reaction N₂H₄* + O* → NH₂NH* + OH* on the Ru(101̄5) surface by harmonic transition-state theory on RPBE//rev-vdW-DF2 (remark: the barrier may be too low, as DFT didn't follow the whole path) → base-10 logarithm of the per-site forward rate constant in s⁻¹ at 200 °C and unit coverages 4.2, base-10 logarithm of the per-site forward rate constant in s⁻¹ at 300 °C and unit coverages 5.6, base-10 logarithm of the per-site forward rate constant in s⁻¹ at 400 °C and unit coverages 6.6, log10(k_rev/s⁻¹) at 300 °C, per site at unit coverages 5.0
the reaction MoH2(Cp)* → MoH(Cp)* + H* on Mo(111) by harmonic transition-state theory on r2SCAN+rVV10//rev-vdW-DF2 (remark: the same calculation in rev-vdW-DF2 missed its lab check on barriers) → base-10 logarithm of the forward reaction rate constant in s⁻¹ at 200 °C 11.9, base-10 logarithm of the forward reaction rate constant in s⁻¹ at 300 °C 12.1, base-10 logarithm of the forward reaction rate constant in s⁻¹ at 400 °C 12.3, log10(k_rev/s⁻¹) at 300 °C, per site at unit coverages 10.4
the reaction Al(C2H5)3* → Al(C2H5)2* + C2H5* on Al-terminated θ-CuAl2(001) by harmonic transition-state theory on rev-vdW-DF2 (remark: this method missed its lab check on barriers; the saddle has no imaginary mode on a rigid slab) → base-10 logarithm of the forward reaction rate constant in s⁻¹ at 200 °C 9.9, base-10 logarithm of the forward reaction rate constant in s⁻¹ at 300 °C 10.2, base-10 logarithm of the forward reaction rate constant in s⁻¹ at 400 °C 10.4, log10(k_rev/s⁻¹) at 300 °C, per site at unit coverages 8.7, log10 of the reactive sticking coefficient at 300 °C 0.0
breakdown of Al(C₂H₅)₂Cl already adsorbed on Al/Co-terminated CoAl(110) into Al(C₂H₅)Cl* and C₂H₅* by harmonic transition-state theory on rev-vdW-DF2 (remark: this method missed its lab check on barriers) → base-10 logarithm of the forward reaction rate constant in s⁻¹ at 200 °C 11.9, base-10 logarithm of the forward reaction rate constant in s⁻¹ at 300 °C 12.0, base-10 logarithm of the forward reaction rate constant in s⁻¹ at 400 °C 12.0, log10(k_rev/s⁻¹) at 300 °C, per site at unit coverages 7.2, log10 of the reactive sticking coefficient at 300 °C 0.0
hydrogenation of the surface acac ligand to Hacac* by N₂H₄*, leaving NH₂NH*, on Ir(211), Hacac: acetylacetone (enol), acac: acetylacetonate by harmonic transition-state theory on r2SCAN+rVV10//rev-vdW-DF2 (remark: the same calculation in rev-vdW-DF2 missed its lab check on barriers) → base-10 logarithm of the per-site forward rate constant in s⁻¹ at 200 °C and unit coverages 1.2, base-10 logarithm of the per-site forward rate constant in s⁻¹ at 300 °C and unit coverages 3.3, base-10 logarithm of the per-site forward rate constant in s⁻¹ at 400 °C and unit coverages 4.9, log10(k_rev/s⁻¹) at 300 °C, per site at unit coverages 4.6
surface reaction CH₂CO_ads → CH₂_ads + CO_ads over Rh(211) by harmonic transition-state theory on r2SCAN+rVV10//rev-vdW-DF2 (remark: the same calculation in rev-vdW-DF2 missed its lab check on barriers; the slab's lower magnetic state isn't used) → base-10 logarithm of the forward reaction rate constant in s⁻¹ at 200 °C 9.4, base-10 logarithm of the forward reaction rate constant in s⁻¹ at 300 °C 10.3, base-10 logarithm of the forward reaction rate constant in s⁻¹ at 400 °C 10.9, log10(k_rev/s⁻¹) at 300 °C, per site at unit coverages 2.9, log10 of the reactive sticking coefficient at 300 °C 0.0
reaction MoO2Cl2* + SiCl3* → MoO2Cl* + SiCl4* on Mo/Si-terminated tetragonal MoSi2(110) by harmonic transition-state theory on RPBE//rev-vdW-DF2 → base-10 logarithm of the per-site forward rate constant in s⁻¹ at 200 °C and unit coverages 6.2, base-10 logarithm of the per-site forward rate constant in s⁻¹ at 300 °C and unit coverages 7.4, base-10 logarithm of the per-site forward rate constant in s⁻¹ at 400 °C and unit coverages 8.3, log10(k_rev/s⁻¹) at 300 °C, per site at unit coverages 10.1
cyclo[CH(SiH₂)CHCHCHCH]* to cyclo[CH(SiH)CHCHCHCH]* + H* over Ni-terminated δ-Ni₂Si(100) (axes b < a < c) by harmonic transition-state theory on rev-vdW-DF2 (remark: this method missed its lab check on barriers) → base-10 logarithm of the forward reaction rate constant in s⁻¹ at 200 °C 11.2, base-10 logarithm of the forward reaction rate constant in s⁻¹ at 300 °C 11.6, base-10 logarithm of the forward reaction rate constant in s⁻¹ at 400 °C 11.9, log10(k_rev/s⁻¹) at 300 °C, per site at unit coverages 11.9
H transfer from adsorbed CH₃CH₂CH₃ to the Ni/Si-terminated NiSi(010) surface (unit cell with b < a < c) to give CH₃CH₂CH₂* and H* by harmonic transition-state theory on RPBE//rev-vdW-DF2 (remark: the reactant is unbound in this method, so this means little) → base-10 logarithm of the forward reaction rate constant in s⁻¹ at 200 °C -3.0, base-10 logarithm of the forward reaction rate constant in s⁻¹ at 300 °C -0.4, base-10 logarithm of the forward reaction rate constant in s⁻¹ at 400 °C 1.4
elementary step Ti(CH₃)Cl₃(ads) + H(ads) → TiCl₃(ads) + CH₄(ads) on C54-TiSi₂(111) with Si termination by harmonic transition-state theory on optB88-vdW//rev-vdW-DF2 (remark: the same calculation in rev-vdW-DF2 missed its lab check on barriers) → base-10 logarithm of the per-site forward rate constant in s⁻¹ at 200 °C and unit coverages 3.7, base-10 logarithm of the per-site forward rate constant in s⁻¹ at 300 °C and unit coverages 5.4, base-10 logarithm of the per-site forward rate constant in s⁻¹ at 400 °C and unit coverages 6.6, log10(k_rev/s⁻¹) at 300 °C, per site at unit coverages -2.2